compound & case & method & remark & result \\
\hline
ZrO$_2$(-111) (monoclinic, hydroxylated, 4.5 bridging OH/nm²) & band of the symmetric Mo-O stretch of O bonded to Mo and Zr (one mode per cell) at the reacting site after the step O-H* + MoO2Cl2 → O-MoO2Cl* + HCl, 1.3 nm² cell & rev-vdW-DF2 & the product may have lower forms & ⟨d⟩ of the stretching bonds 1.768 Å \\
NH$_2$/H-terminated AlN(10-10) (one NH$_2$ on each surface Al, one H on each surface N) & band of the N-H stretch of weakly hydrogen-bonded NH bonded to Al and Hf (one mode per cell) at the reacting site after the step N-H* + Hf(NEtMe)4 → N-Hf(NEtMe)3* + HNEtMe, 0.9 nm² cell & PBEsol & the product may have lower forms & ⟨d⟩ of the stretching bonds 1.036 Å \\
Q³ α-cristobalite SiO$_2$(101) surface (4.9 SiOH nm⁻²) & band of the symmetric Si-C stretch of CH3 bonded to Si (mixed with the symmetric Si-O stretch of O bonded to two Si; one mode per cell) at the reacting site before the step O-SiMe3* + ZrCp(NMe2)3 → O-Zr(C5H5)(NMe2)2* + SiMe3(NMe2) (earlier: SiMe3(NMe2) binds at O-H and loses NMe2 as HNMe2), 1.6 nm² cell & r²SCAN+rVV10 & - & ⟨d⟩ of the stretching bonds 1.860 Å; longitudinal Cartesian force constant between the bonded atoms 15.3 eV/Å² \\
pristine Ru(0001) & band of the symmetric Ru-N stretch of NH2 bonded to two Ru (2 modes per cell) at the reacting site after the step N2H4 → NH2* + NH2* (N2H4 dissociates at its N-N bond), 1.0 nm² cell & PBEsol & the product may have lower forms & ⟨d⟩ of the stretching bonds 2.094 Å \\
bare Si(111)-2×2 with adatoms & band of the Si-H stretch of SiH bonded to three Si (one mode per cell) at the reacting site after the step AsH3(g) → AsH2* + H* (at an adatom and the nearest rest atom (bare Si and bare Si)), 1.5 nm² cell & r²SCAN+rVV10 & the product may have lower forms & ⟨d⟩ of the stretching bonds 1.494 Å; longitudinal Cartesian force constant between the bonded atoms 15.9 eV/Å² \\
bare Mo(110) & band of the antisymmetric C-H stretch of CH3 bonded to three Mo (one mode per cell) at the reacting site after the step AlMe2(OiPr) → AlMe(OiPr)* + Me*, 1.1 nm² cell & r²SCAN+rVV10 & the product may have lower forms & ⟨d⟩ of the stretching bonds 1.122 Å; longitudinal Cartesian force constant between the bonded atoms 23.4 eV/Å² \\
bare GaN(10-10) surface with no adsorbates & band of the Hf-N stretch of N bonded to two C and Hf (mixed with the rock of CH3 bonded to N; one mode per cell) at the reacting site after the step Hf(NMe2)4 → Hf(NMe2)3* + NMe2*, 1.0 nm² cell & rev-vdW-DF2 & the product may have lower forms & ⟨d⟩ of the stretching bonds 2.080 Å \\
(0001) face of beta-Si$_3$N$_4$ carrying 6.0 NH$_2$ sites and 6.0 NH sites per nm² & band of the antisymmetric N-C stretch of CH3 bonded to N (one mode per cell) at the reacting site after the step N-H* + SiMe2(NMe2)2 → N-SiMe2(NMe2)* + HNMe2, 1.5 nm² cell & rev-vdW-DF2 & the product may have lower forms & ⟨d⟩ of the stretching bonds 1.457 Å \\
H-terminated In$_{0.5}$Ga$_{0.5}$P(001)-(2×2) & band of the antisymmetric C-H stretch of CH3 bonded to Zn (2 modes per cell) at the reacting site after the step Zn(CH3)2(g) + H* → ZnCH3* + CH4(g) (at a surface P atom; with one H on each dimer), 1.3 nm² cell & r²SCAN+rVV10 & the product may have lower forms & ⟨d⟩ of the stretching bonds 1.092 Å; longitudinal Cartesian force constant between the bonded atoms 30.5 eV/Å² \\
hydroxylated m-HfO$_2$(-111) with 2.3 terminal and 2.3 bridging OH groups per nm² & band of the O-H stretch of hydrogen-bonded OH bonded to two Hf (one mode per cell) at the reacting site after the step O-H* + SiH3(NSi2H6) → O-SiH3* + disilazane, 1.3 nm² cell & r²SCAN+rVV10 & the product may have lower forms & ⟨d⟩ of the stretching bonds 0.991 Å; longitudinal Cartesian force constant between the bonded atoms 36.4 eV/Å²; H···O hydrogen-bond length 1.78 Å \\
amorphous InGaZnO$_4$ surface model (OH coverage = 6.9 nm⁻²) & band of the antisymmetric Al-C stretch of CH3 bonded to Al (mixed with the skeletal bend at Al bonded to two C and two O; one mode per cell) at the reacting site after the step O-H* + AlMe3 → O-AlMe2* + CH4, 1.2 nm² cell & PBEsol & one small patch, and a learned potential made the glass; the product may have lower forms & ⟨d⟩ of the stretching bonds 1.972 Å \\
bare W(110) & band of the C-O stretch of O bonded to C and two W (one mode per cell) at the reacting site after the step Ru(dmbd)(CO)3 → Ru(dmbd)(CO)2* + CO* (dmbd = 2,3-dimethylbutadiene), 1.1 nm² cell & PBEsol & the product may have lower forms & ⟨d⟩ of the stretching bonds 1.374 Å \\
bare (0001) surface of α-Al$_2$O$_3$ & band of the antisymmetric N-C stretch of CH3 bonded to N (the lower in wavenumber of 2 such; one mode per cell) at the reacting site after the step SiMe2(NMe2)2 → SiMe2(NMe2)* + NMe2*, 1.4 nm² cell & rev-vdW-DF2 & other bonds also changed, which the equation doesn't show; the product may have lower forms & ⟨d⟩ of the stretching bonds 1.496 Å \\
pristine Ir(111) & band of the antisymmetric Ru-C stretch of CH bonded to two C and Ru (mixed with the skeletal bend at CH bonded to two C and Ru; the higher in wavenumber of 2 such; 3 modes per cell) at the reacting site after the step Ru(EtCp)2 → C14H17Ru* + H* (Ru(EtCp)2 dissociates at a C-H bond of an ethyl's CH3), 1.0 nm² cell & PBEsol & the product may have lower forms & ⟨d⟩ of the stretching bonds 2.166 Å \\
bare GaAs(110) surface with no adsorbates & band of the antisymmetric Mo-O stretch of O bonded to Ga and Mo (one mode per cell) at the reacting site after the step MoO2Cl2 → MoO2Cl* + Cl*, 1.4 nm² cell & rev-vdW-DF2 & the product may have lower forms & ⟨d⟩ of the stretching bonds 1.742 Å \\
hydroxylated hexagonal La$_2$O$_3$(0001) surface with 10.0 OH/nm² & band of the O-H stretch of weakly hydrogen-bonded OH bonded to three La (the lower in wavenumber of 2 such; one mode per cell) at the reacting site after the step O-HfCl3* + H2O → O-HfCl2(OH)* + HCl (earlier: HfCl4 binds at O-H and loses Cl as HCl), 1.2 nm² cell & r²SCAN+rVV10 & one of several forms of this termination; the product may have lower forms & ⟨d⟩ of the stretching bonds 0.969 Å; longitudinal Cartesian force constant between the bonded atoms 46.1 eV/Å²; H···Cl hydrogen-bond length 2.37 Å \\